Calculated properties

When zincblende zinc oxide (+3% biaxial strain parallel to (111)) is calculated with LDA, the calculated energy gap is 0.51 eV. When unstrained ZnO (zinc blende, F-43m) is measured, the band gap is 3.27 eV.